First-principles data

According to r2SCAN+rVV10 with HSE06 band edges, a chlorine atom occupying a sulfur lattice site in 1T-titanium disulfide has a (0/+1) level relative to the valence band maximum of 0.62 eV and a (0/+1) level's depth below the conduction band minimum of 0.00 eV.